Calculated properties

compound; space group; system; functional; remark; result
HgMnO3; R-3; neutral Hg vacancy, 40-atom cell; r²SCAN+rVV10; -; "net spin moment of the cell 1.992 μB; largest spin moment on one atom 2.608 μB"
CoB2SnO6; R-3; P substituting for O (PO), 1 in 18; mBEEF; -; "net spin moment of the cell 10 μB; largest spin moment on one atom 2.719 μB"
TiSiC2; P-4m2; N substituting for C, 1 in 16; HSE06; doubtful; "net spin moment of the cell 0.000 μB; largest spin moment on one atom 0.000 μB"
WMo4S4Se6; -; As substituting for S (AsS) (site 4 of 4) in a sheet, 12.5% As; PBEsol; doubtful; "net spin moment of the cell 0.301 μB; largest spin moment on one atom 0.042 μB"
α-Zn3V2O8; -; Re substituting for vanadium (Re_V), 1 in 4; PBEsol+U; -; "net spin moment of the cell 2 μB; largest spin moment on one atom 1.181 μB"
ordered Hf0.5Zr0.5V2; F-43m; Mn substituting for Hf (Mn_Hf), 1 in 4; PBEsol; doubtful; net spin moment of the cell 0.402 μB
GeSi11; Fmm2; In substituting for Si (InSi) (site 6 of 8), 1 in 33; PBEsol; doubtful; "net spin moment of the cell 0.172 μB; largest spin moment on one atom 0.014 μB"
LiSr3TaO6; R-3c; Cd substituting for Li, 1 in 4; r2SCAN; -; "net spin moment of the cell 1 μB; largest spin moment on one atom 0.218 μB"
K2Cu3Se4O12; P-1; F substituting for O (FO) (site 5 of 6), 1 in 24; r²SCAN+D3(BJ); -; "net spin moment of the cell 5 μB; largest spin moment on one atom 0.699 μB"
Sr2CN2ClBr; Cm; Ga substituting for C (GaC), 12.5% Ga; vdW-DF-C09; -; "net spin moment of the cell 1 μB; largest spin moment on one atom 0.561 μB"
LiYF4; I41/a; neutral Y vacancy, 24-atom cell; PBEsol0; -; "net spin moment of the cell 3 μB; largest spin moment on one atom 0.503 μB"
zinc-blende InAs; F-43m; Nb substituting for In, 6.25% Nb; SOGGA11; -; "net spin moment of the cell 1.926 μB; largest spin moment on one atom 1.003 μB"
MgMnCo3O8; C2; neutral Mn interstitial, 26-atom cell; vdW-DF-C09; -; "net spin moment of the cell 10.94 μB; largest spin moment on one atom 3.484 μB"
Ni3O8; R-3; N substituting for O (NO) (4-fold site), 1 in 24; HISS; not the ground state; "net spin moment of the cell 11 μB; largest spin moment on one atom 1.655 μB"
Mg3Cd2Zn3S8; Pm; Sb substituting for Mg (SbMg) (site 3 of 3), 1 in 6; SOGGA; doubtful; "net spin moment of the cell 0.334 μB; largest spin moment on one atom 0.079 μB"
TaNO; I41md; neutral Ta vacancy, 30-atom cell; AM05; -; "net spin moment of the cell 3 μB; largest spin moment on one atom 1.439 μB"